With HSE06, we obtain for Al2SeS [R3m] a computed electronic band gap of 2.24 eV.
Calculations on NbSbO₅ [P1̄, #2] with HSE06 yield a computed electronic band gap of 4.12 eV.
With r2SCAN, we obtain for Hg₃Fe₉Mn₂ [P4/mmm, #123] a computed electronic band gap of 0.00 eV.
With r2SCANh, we obtain for Cd₂TeS [P3m1, #156] a computed electronic band gap of 0.99 eV.
Calculations on SrCaBN2F [Pnma] with HSE06 yield a computed electronic band gap of 4.04 eV.
With HSE06, we obtain for Ga₂Ge₂S₅ [Pna2₁, #33] a computed electronic band gap of 2.75 eV.
Calculations on SnOs₂Sc₄Ba [Cmcm, #63] with r2SCAN+rVV10 yield a computed electronic band gap of 0.00 eV.
Calculations on Cr₄BaS₇ [P2₁/c, #14] with r2SCAN yield a computed electronic band gap of 0.98 eV.
Calculations on Bi₂Al₃₁Sb₁₅As₁₆ [P1, #1] with HSEsol yield a computed electronic band gap of 0.68 eV.
Calculations on Ge₃SiO₈ [P3₂21, #154] with HSE06 yield a computed electronic band gap of 5.86 eV.
Calculations on Ta10As3Se2 [Cmme] with r2SCAN+rVV10 yield a computed electronic band gap of 0.00 eV.
Calculations on Al₂MgSiC₃ [P6₃mc, #186] with HSE06 yield a computed electronic band gap of 2.56 eV.
Calculations on Li₂CN₂ [I4/mmm, #139] with HSE06 yield a computed electronic band gap of 4.89 eV.
With HSE06, we obtain for Bi4As2S3 [P-3m1] a computed electronic band gap of 0.91 eV.
Calculations on In₃Mg₂Cu₃Si₄S₁₆ [P4̄, #81] with HSE06 yield a computed electronic band gap of 2.82 eV.
Calculations on AlCd₂LiTe₄ [Pmn2₁, #31] with HSE06+D3 yield a computed electronic band gap of 2.63 eV.